Calculated properties

Task: estimate the rev-vdW-DF2 result for the reaction MoH2Cp2* → MoH2(cyclo[CCHCHCHCH])(Cp)* + H* on Mo(110) precovered with 11.4 NH per nm² (1.75 nm² cell) (remark: this method missed its lab check on clean surfaces' barriers; it may split as it lands; the layer rearranges into a higher form than its reference, and a lower one may exist; the barrier may be too low, as DFT didn't follow the whole path).
Answer: activation energy (E_a) relative to the adsorbed reactant state 1.54 eV

Task: estimate the rev-vdW-DF2 result for the dissociation of adsorbed CH₃C(CH₂)N into adsorbed CH₂C(CH₂)N and H on the Ni/Si-terminated NiSi(111) surface (remark: this method missed its lab check).
Answer: activation energy (E_a) relative to the adsorbed reactant state 1.09 eV

Task: estimate the r2SCAN+rVV10//rev-vdW-DF2 result for the reaction Ru(PhEt)(chd)* → Ru(cyclo[CH2CHCHCHCHCH])(PhEt)* + H* on Ru(10-15) (PhEt: ethylbenzene, chd: 1,3-cyclohexadiene) (remark: the same calculation in rev-vdW-DF2 missed its lab check; a bond is so stretched that an adsorbate may be little more than its pieces).
Answer: activation energy (E_a) relative to the adsorbed reactant state 0.31 eV

Task: estimate the RPBE//rev-vdW-DF2 result for the reaction CHCHCHCCH* → CHCHCH* + CHC* on Al-terminated RuAl(100).
Answer: activation energy (E_a) relative to the adsorbed reactant state 1.36 eV